{"formula": "In4GaAsSb4", "sg": "No. 166", "xc": "LAK", "DOS near EF (about ±0.2 eV) [states/eV per atom]": 0.577}